Calculated properties

compound  case  theory  remark  energy of the heaped or upright form less the flat-lying form [eV]
Ir6 cluster on Co(0001)  prior to any reaction with the substrate  RPBE  the same calculation in r2SCAN+rVV10 missed its lab check; a larger cell may hold a lower, longer shape  1.49
Au4 cluster on Al(111)  prior to any reaction with the substrate  RPBE  the same calculation in r2SCAN+rVV10 missed its lab check; a larger cell may hold a lower, longer shape  0.55
supported Mn_5 cluster on bare c-TaN(100) with a distorted substrate  prior to any reaction with the substrate  RPBE  the same calculation in r2SCAN+rVV10 missed its lab check; a soft, vacancy-free slab, unlike the real crystal  -0.41
ZrN(100)-supported Rh_6 cluster (bare support)  prior to any reaction with the substrate  GGA-PBEsol  the same calculation in r2SCAN+rVV10 missed its lab check  -0.68
4-atom Au cluster on Ru(0001), with a full layer of H in fcc hollows  prior to any reaction with the substrate  GGA-PBEsol  the same calculation in r2SCAN+rVV10 missed its lab check  -0.41
a 6-atom Ag cluster on monolayer WS2  unreacted with the surface  HSE06+D3(BJ)//r²SCAN+rVV10  the same calculation in r2SCAN+rVV10 missed its lab check; the flat form isn't level  -0.19
Mo6 cluster on W(110)  prior to any reaction with the substrate  r²SCAN+rVV10  this method missed its lab check; the program warned about an electronic state  2.05
cluster of 5 Ta atoms on the clean Ti termination of TiN(111)  prior to any reaction with the substrate  GGA-PBEsol  the same calculation in r2SCAN+rVV10 missed its lab check; includes a change of the slab's own moment; the slab's magnetism may be an artefact  1.01
manganese cluster containing 3 atoms on alpha-cristobalite SiO$_2$(101), single silanol density 4.9 per nm²  prior to any reaction with the substrate  GGA-PBEsol  the same calculation in r2SCAN+rVV10 missed its lab check; rests on an intact structure that is metastable against reacting with the surface  -0.37
5-atom Mo cluster on clean beta-phase Mo$_2$N(001)  prior to any reaction with the substrate  RPBE  the same calculation in r2SCAN+rVV10 missed its lab check  -0.17
AlN(10$\bar{1}$0)-supported Rh_6 cluster (bare support)  prior to any reaction with the substrate  GGA-PBEsol  the same calculation in r2SCAN+rVV10 missed its lab check; a larger cell may hold a lower, longer shape; the flat form isn't level  0.26
W_4 supported on non-terminated Si(100) with a p(2×2) buckled-dimer structure  prior to any reaction with the substrate  rev-vdW-DF2  the same calculation in r2SCAN+rVV10 missed its lab check; an atom lies within the surface; a much lower form may have been missed; rests on an intact structure that is metastable against reacting with the surface; the flat form isn't level  1.07